First-principles data

1. α-phase In$_{2}$Se$_{3}$ monolayer, at +4% biaxial strain, uniform polarization reversal at fixed lattice, starting with the fourfold metal below and sixfold above, s is the path length over all atoms: r²SCAN+rVV10 (remark: not checked against measurements) electrostatic potential step at s = 2.16 Å (vacuum above minus below) -0.31 V, electrostatic potential step at s = 2.46 Å (vacuum above minus below) 0.00 V